First-principles data

r2SCAN predicts that HfZr3GaSi (space group C2) has a mean distance from Zr to its 15 nearest neighbours of 3.231 Å and a mean distance from Hf to its 15 nearest neighbours of 3.229 Å.